Q: What does DFT (r2SCAN) give for the 15 O atoms (those within 4 Å of the defect) at an O vacancy holding one H (charge +1; as H on metal; the missing O was bonded to 2 Ga and 1 Zn; nearest metals Zn at 2.2 Å, Ga at 2.2 Å, Ga at 2.4 Å, Zn at 2.8 Å and Ga at 3.2 Å) in glassy InGaZnO4 (remark: not checked against measurements; a learned potential made the glass; without the cell's charged background, about 0.2 eV higher per unit of positive charge)?
A: The mean initial-state chemical shift in O 1s binding energy with respect to the same sites in the defect-free host is 0.14 eV.

Q: What does transition-state theory on HSE06-D3(BJ)//r²SCAN+rVV10 give for the reaction Ru(dmbd)(CO)3 → RuC9H10O3(NH2)* (in which the surface's Si-N bond parts, with what it took from the surface in brackets; Ru(dmbd)(CO)3 = tricarbonyl(2,3-dimethylbutadiene)ruthenium) at a full inhibitor layer of butanal (bound by butanal → C4H8O*; 0.9 per nm²) on NH2/NH-terminated amorphous Si3N4 (4.3 NH2/nm², 4.3 NH/nm²) (10 Pa gas pressure, 1.16 nm² cell) (remark: not checked against measurements; its edge-sharing tetrahedra may be unusually reactive; one patch of a glass that a learned potential made; the slab has a lower form; with estimated vibrations)?
A: The log10 k_fwd (k_fwd in s⁻¹, adsorbed reactant) at 250 °C is -1.9.

Task: estimate the transition-state theory on ωB97M(2)//PBE0-D3(BJ) result for the gas-phase reaction AlH2(vinyl) → AlH3 + C2H2 (remark: not checked against measurements).
Answer: log10[k∞(200 °C)/s⁻¹] -8.0, log10[k∞(300 °C)/s⁻¹] -4.3 and log10[k∞(400 °C)/s⁻¹] -1.7

Task: estimate the transition-state theory on HSE06-D3(BJ)//r²SCAN+rVV10 result for the reaction [C6H5S]* + HfCl4 → Cl* + [C6H5S]HfCl3 at a full inhibitor layer of benzenethiol (bound by PhSH + OH* → C6H5S* + H2O; 4.2 per nm²) on amorphous HfO2 surface with an OH density of 6.7 nm⁻² (10 Pa gas pressure, 1.19 nm² cell) (remark: not checked against measurements; in the adsorbed product the ligand only bridges to the surface; one patch of a glass that a learned potential made; other bonds change too; with estimated vibrations).
Answer: log10 kr (reverse reaction, kr in s⁻¹) at 250 °C 6.1, Arrhenius activation energy for product desorption into the gas phase at 250 °C 1.01 eV and log10(k_des/s⁻¹) of the gaseous product at 250 °C 9.9

Task: estimate the rev-vdW-DF2 result for the reaction cyclo[CH(O)CHCHCHCH]* → (Cp)* + O* on Rh(111) precovered with 9.9 O per nm² (1.01 nm² cell) (remark: this method missed its lab check on clean surfaces' barriers; the layer rearranges into a higher form than its reference, and a lower one may exist; the search may have missed a lower arrangement of the layer).
Answer: transition-state energy relative to the adsorbed reactant 1.23 eV, reverse activation barrier from the separately adsorbed products 1.45 eV and change in apparent activation energy relative to the clean surface, both measured from the gas phase 2.64 eV

Task: estimate the rev-vdW-DF2 result for SiH2Cl/C54-TiSi2(111) (Si-terminated, Si precoverage 8.8 nm⁻²) (1.36 nm² surface supercell).
Answer: shortest adsorbate-surface Si-Si bond length 2.34 Å, r(Si–H) within the adsorbate 1.49 Å and r(Si–Cl) within the adsorbate 2.08 Å

Task: estimate the optB88-vdW//rev-vdW-DF2 result for the reaction CH3CHC* → CH2CHC* + H* on Ru(10-11) (remark: not checked against measurements).
Answer: ΔEr (each adsorbed species calculated separately) -0.29 eV

Q: What does scalar-relativistic r²SCAN give for an isolated pair of neutral W and Os atoms (lowest electronic state found)?
A: The HOMO eigenvalue at an interatomic distance of 0.45 Å is -3.23 eV, the HOMO eigenvalue at an interatomic distance of 0.5 Å is -4.19 eV, the HOMO eigenvalue at an interatomic distance of 0.6 Å is -3.46 eV, the HOMO eigenvalue at an interatomic distance of 0.7 Å is -3.92 eV, the HOMO eigenvalue at an interatomic distance of 0.8 Å is -4.18 eV and the HOMO eigenvalue at an interatomic distance of 0.9 Å is -4.68 eV.

Q: What does PBE0-D3(BJ)//ωB97X-D3(BJ) give for the OH⁻ + MnO fragmentation channel in DEA to gaseous MnO(OH) (remark: not checked against measurements)?
A: The thermochemical threshold at 0 K is 1.98 eV.

Q: What does rev-vdW-DF2//r²SCAN+rVV10 give for the reaction H* + H* → H2(g) (recombinative desorption) at an adatom and the nearest rest atom (N-H and In-H) on H-covered InN(0001)-2×2 with N adatoms (1.30 nm² cell) (remark: not checked against measurements; a structure isn't fully relaxed)?
A: The reaction energy with products at infinite separation is 2.34 eV and the energy required to desorb the gaseous product is 0.10 eV.

Q: What does ωB97M-V//r²SCAN+rVV10 give for the reaction Ga(HCOO)* + F* + HCOOH(g) → Ga(HCOO)2* + HF(g) at a top Ga atom (originally bonded to 3 F and 2 O) on fluorinated β-Ga2O3(010) with 11.6 F/nm² (surface unit cell of 1.37 nm²) (remark: not checked against measurements; the surface is metastable, as it has a lower form)?
A: The reaction energy for uptake of the ligand is -0.50 eV.

Q: What does DFT (r2SCAN) give for a pair made of Ag at the Zn position and H in an interstitial position in ZnO (zinc oxide) (charge 0, Cs symmetry, local vibrational mode: the 3rd highest of 4, a bend or wag of H across its bond to O)?
A: The fractional contribution of the defect's hydrogen atom to the kinetic energy of the mode is 0.89, the mode kinetic energy fraction on O at 0.98 Å from the defect's H is 0.09 and the polar angle θ of the displacement relative to c (defect H) is 88 degrees.

Task: estimate the HISS result for B in an interstitial position in Si (silicon) (net magnetization 1 μB (q = 0), 0 μB (q = -1)) (remark: one charge is never the lowest (negative U); this method missed its lab check).
Answer: acceptor level (-1/0) above Ev 1.01 eV and acceptor level (-1/0) below Ec 0.41 eV
When Si (Fd-3m) is measured, the defect level below the conduction band is 0.45 eV (for B, interstitial B, acceptor (-/0), negative-U, two-electron emission, DLTS) and the defect level below the conduction band is 0.37 eV (single crystal, for B, acceptor, (-/0), interstitial boron, negative-U centre, electron-irradiated, DLTS and ESR).

Q: What does r²SCAN+rVV10 give for the band of the antisymmetric Si-N stretch of NH bonded to two Si (one mode per cell) at the reacting site after the step N-H* + SiMe3(NMe2) → N-SiMe3* + HNMe2 on alpha-cristobalite SiO2 (101) surface carrying 4.9 × 10¹⁴ NH2/cm² (1.6 nm² supercell) (remark: such values missed their lab check in r2SCAN+rVV10; one of several forms of this termination; the product may have lower forms)?
A: The harmonic vibrational frequency is 965 1/cm.

Q: What does B2GP-PLYP-D3(BJ)//ωB97X-D3(BJ) give for the electron-induced loss of a singly charged fluorine cation from gas-phase SiF3(OSiH3) leaving neutral SiF2(OSiH3) and 2 free electrons (remark: not checked against measurements)?
A: The thermochemical threshold at 0 K is 24.35 eV.

Q: What does r²SCAN+rVV10 give for a surface Si atom (bonded to 4 Ni, and to Si of the adsorbate; 0.1 Å above the adsorbate-free surface's top heavy atom) beside reacted SiH(NMe2)3 (split into C6H18N3Si (on Si) and H (on Ni)) on pristine (010) facet of Pnma NiSi (smallest lattice constant b) (0.89 nm⁻² coverage) (remark: the thin slab distorts; the surface is metastable, as it has a lower form; other products may be lower)?
A: The shortest Si–Ni bond length is 2.27 Å, the longest Si–Ni bond is 2.35 Å and the Si–Si bond length to the adsorbate is 2.37 Å.